Simulation summary

formula	case	functional	remark	surface-normal component of the infrared intensity per cell [km/mol]
H-terminated Si(110) (one H per surface Si atom)	band of the Si-H stretch of SiH bonded to three Si (4 modes per cell) at the reacting site after the step Si-H* + MoO2Cl2 → Si-MoO2Cl* + HCl, 1.3 nm² cell	r2SCAN+rVV10	not checked against measurements; this method's intensities are noisy on Si and Ge, and weak ones by twofold or more; the product may have lower forms	13
a-SiO<sub>2</sub> terminated by OH at an areal density of 4.1 nm⁻²	band of the rock of CH3 bonded to N (mixed with the N-C stretch of CH2 bonded to C and N; rock of CH3 bonded to C; the higher in wavenumber of 2 such; 2 modes per cell) at the reacting site after the step O-H* + Hf(NEtMe)4 → O-Hf(NEtMe)3* + HNEtMe, 1.5 nm² cell	r2SCAN+rVV10	not checked against measurements; one small patch, and a learned potential made the glass; the product may have lower forms	3.0